Simulation summary

Q: What does r2SCAN+rVV10 give for C$_{12}$H$_{16}$Cl$_2$CuN$_4$O$_4$ [P2$_1$/c, No. 14]?
A: The electron density of states mass is 17 m_e, the effective density of conduction states at 300 K is 1.8e+21 per cm³, the distance to the next conduction band of its spin is 0.00 eV, the distance to the conduction bottom of the other spin is 0.48 eV, the hole density of states mass is 14 m_e and the effective density of valence states at 300 K is 1.3e+21 per cm³.

Task: estimate the r2SCAN result for shandite-type Ni$_3$Sn$_2$S$_2$ [R-3m, No. 166].
Answer: resistivity times mean free path along worst axis 34.6 ×10⁻¹⁶ Ω m²

Task: estimate the r2SCAN result for CaRhSn$_5$ [P4/mmm, No. 123].
Answer: reflectance (450 nm) 63 %, reflectance (550 nm) 63 %, reflectance (633 nm) 64 % and reflectance (650 nm) 65 %

Q: What does r2SCAN give for Gd$_2$UN$_4$ [Pbam, No. 55]?
A: The sizes of spin moments (with spin-orbit coupling, Gd) is 6.85 μB.

Q: What does r2SCAN give for YPt4Al3 [R-3m]?
A: The volume is 16.8 Å³/atom.

Task: estimate the HSE06 result for RbMn(CN)3 [P21/c].
Answer: computed least direct gap 2.24 eV

Task: estimate the HSE06 result for C$_{10}$H$_{18}$N$_4$O$_2$ [P2$_1$2$_1$2, No. 18].
Answer: computed band gap 5.80 eV

Task: estimate the r2SCAN+rVV10 result for C$_{12}$H$_{16}$Br$_2$O$_2$ [P-1, No. 2].
Answer: energy above hull 159 meV/atom, cohesive energy 4.53 eV/atom and density 1.95 g/cm³

Task: estimate the r2SCAN result for Nb$_2$RuAl$_3$ [P6$_3$/mmc, No. 194].
Answer: resistivity times mean free path along worst axis 16.0 ×10⁻¹⁶ Ω m²

Q: What does r2SCAN+rVV10 give for rock-salt samarium monobismuthide?
A: The electrons per atom (filled shells, Sm 5d) is 2.0, the electrons per atom (filled shells, Bi 6s) is 1.6, the band centre from the Fermi level (filled shells, Bi 6s) is -10.68 eV, the electrons per atom (filled shells, Bi 6p) is 3.8 and the band centre from the Fermi level (filled shells, Bi 6p) is -2.15 eV.

Task: estimate the r2SCAN result for Sr$_5$MgIn$_4$ [P4/mmm, No. 123].
Answer: formation energy -0.45 eV/atom

Q: What does r2SCAN+rVV10 give for Ba$_6$P$_2$ON [C2/m, No. 12]?
A: The formation energy is -1.33 eV/atom.

Task: estimate the r2SCAN result for PdPt$_{15}$Cu$_4$ [P4/mmm, No. 123].
Answer: nearest neighbours (Pt–Cu) 2.72 Å, nearest neighbours (Pt–Pt) 2.72 Å and nearest neighbours (Pd–Pt) 2.74 Å

Task: estimate the r2SCAN+U+rVV10 result for Tl$_2$NiCl$_8$ [C2/m, No. 12].
Answer: nearest neighbours (Ni–Cl) 2.39 Å and nearest neighbours (Tl–Cl) 2.50 Å

Q: What does r2SCAN+rVV10 give for RaPb$_4$S$_5$ [Immm, No. 71]?
A: The hole mass (along b) is 0.25 m_e, the hole mass (along c) is 0.38 m_e and the hole mass (along a) is 0.43 m_e.

Task: estimate the r2SCAN result for BaAgIn$_2$Pb [I4mm, No. 107].
Answer: width of hyperbolic range 0.00 eV and mean interband ε2 from 800 to 2500 nm 29

Task: estimate the r2SCAN+U+rVV10 result for Mn2RhO6 [P-31m].
Answer: nearest neighbours (Mn–O) 1.91 Å and nearest neighbours (Rh–O) 1.99 Å

Q: What does r2SCAN give for ErZn3 [Pnma]?
A: The elastic constant (C44) is 47.3 GPa, the elastic constant (C55) is 50.9 GPa and the elastic constant (C66) is 66.0 GPa.

Q: What does r2SCAN give for BaSrAg$_2$O$_4$ [I4/mmm, No. 139]?
A: The absorption of a small sphere in water (400 to 700 nm) is 27 μm²/μm³ and the absorption of a small sphere in water (700 to 1350 nm) is 14 μm²/μm³.

Q: What does r2SCAN give for Ag$_4$Zn$_3$Al [I4/mmm, No. 139]?
A: The permittivity at 633 nm (ε1) is -15 and the permittivity at 633 nm (ε2) is 16.

Q: What does r2SCAN+rVV10 shifted to the HSE06 gap give for Rb$_2$HgSnSe$_4$ [I-42m, No. 121]?
A: The refractive index at 589 nm (across c) is 2.56 and the refractive index at 589 nm (along c) is 2.87.

Task: estimate the r2SCAN+U shifted to the HSE06 gap result for manganese metastannate [C2/c, No. 15].
Answer: refractive index at long wavelengths 1.92, electronic permittivity 3.69, refractive index at 589 nm 1.97, birefringence at long wavelengths 0.027, birefringence at 589 nm 0.031 and onset of direct absorption at 1 per μm 3.20 eV

Task: estimate the r2SCAN+SOC result for Ca$_2$SeBr$_2$ [P-3m1, No. 164].
Answer: r2SCAN gap with the coupling 3.53 eV

Task: estimate the r2SCAN+U result for Y$_2$MgMnO$_6$ [C2/m, No. 12].
Answer: largest spin moment within a sphere 2.57 μB